Calculated properties

We ran vdW-DF-cx on GeBiSbSe4 [I-4m2, No. 119] and found that its volume is 27.2 Å³ per atom.
We ran MACE-MPA-0 (machine-learned potential) on Cu2BaGeO4 [P-3m1, No. 164] and found that its lowest optical phonon at the zone centre (negative if imaginary) is -197.1 cm⁻¹.